SevenNet-0 (machine-learned potential) gives Rb2NbBr2I4 (C2/m) a compression modulus of 8 GPa.

PET-OMAD-S (machine-learned potential) predicts that ordered Sn1.5Si1.5Pb2 (Imm2, orthorhombic) has a compression modulus of 42 GPa.

r2SCAN meta-GGA gives LaRhP (P63/mmc) a compression modulus of 122 GPa.

PET-OMAD-S (machine-learned potential) gives TiLiNO (Pmmn, orthorhombic) a compression modulus of 155 GPa.

DFT (PBEsol) predicts that Lu2CaO4 (Fd-3m, cubic) has a compression modulus of 128 GPa.

SevenNet-0 (machine-learned potential) predicts that GaRu3 (Pm-3m, cubic) (in the Fe3Ga lattice) has a compression modulus of 411 GPa.

MACE-MPA-0 (machine-learned potential) gives VIn4 (Im-3m) a compression modulus of 54 GPa.

PET-OMat-S (machine-learned potential) predicts that PdCu2Si (Amm2) has a compression modulus of 144 GPa.

EAM (force field) predicts that Pd5Fe2 (Immm, orthorhombic) has a compression modulus of 194 GPa.

PET-OMat-S (machine-learned potential) predicts that AlCo5 (P4/mmm, tetragonal) has a compression modulus of 177 GPa.

DFT (PBEsol) predicts that InN has a compression modulus of 135 GPa. Experiment gives it a bulk modulus of 125.5 GPa (wurtzite, fitted with unusually high pressure derivative 12.7, angle-dispersive X-ray diffraction).

r2SCAN meta-GGA predicts that AuSr2SbO6 (C2/m, monoclinic) (in the Sr2AuBiO6 lattice) has a compression modulus of 90 GPa.